## MoIrAl in Imma, (100) surface, 13.7 Å film
DFT (r2SCAN) results
surface energy per unit area: 1.9 J/m²

## PtAg intermetallic, (10-11) surface slab, t_film ≈ 9 Å, surface ∥ parent {20-21}_hex
DFT (LDA) results
N(E) within ~0.2 eV of EF: 0.839 states/eV per atom

## W₈Mo intermetallic in I4/mmm, (110) face, film thickness 20.0 Å
rev-vdW-DF2 results
workfunction: 5.1 eV

## hafnium titanium carbide (Hf₂TiC₂) in C2/m, (100) face, film thickness 9.5 Å
r2SCAN+SOC results
remark: doubtful: it includes the strain energy of another functional's geometry
surface energy per unit area: 2.8 J/m²

## strontium nickel sulfide (Sr₄NiS₆) in R-3c
hybrid DFT (HSE06) results
density ρ: 3.823 g/cm3
⟨dNN⟩: 2.579 Å
unit cell dimension a: 11.33 Å
lattice parameter c: 14.09 Å
avg. distance from Sr to its 6 NNs: 2.997 Å

## RaAs2O6 in P-31m, (10-11) surface, 7.0 Å film
BEEF-vdW results
electron affinity: 2.9 eV

## LaPtAuAl5 in Imm2, (100) surface, 8.3 Å film
DFT-PBEsol results
workfunction: 4.2 eV

## potassium calcium tin oxide (K₂CaSnO₄) in P2/m, neutral Ca-on-Sn antisite defect (CaSn), supercell size: 32 atoms
hybrid DFT (HSE06) results
computed width of the largest electronic gap close to EF: 3.150 eV
computed gap between the highest occupied and lowest unoccupied levels: 0.689 eV
total magnetic moment per cell: 2 Bohr magnetons
largest local spin magnetic moment μ_spin: 0.800 Bohr magnetons

## Al₂AsCuSe₂ in I-4m2, (100) face, film thickness 3.9 Å
DFT (r2SCAN) results
electron affinity: 3.7 eV

## Fr2WOCl5 in I4mm
DFT-PBEsol results
bulk modulus B: 11 GPa

## Sc2PbZrO6 in R3, neutral Pb interstitial, 30-atom cell, from the pure elements
vdW-DF results
remark: doubtful: it includes the strain energy of another functional's geometry
defect formation energy: 7.8 eV

## ScAgSn2Se4 in P2/m, neutral Sn-on-Sc antisite, 32-atom cell, from the pure elements
r2SCAN+SOC results
remark: doubtful: it includes the strain energy of another functional's geometry
defect formation energy: 3.1 eV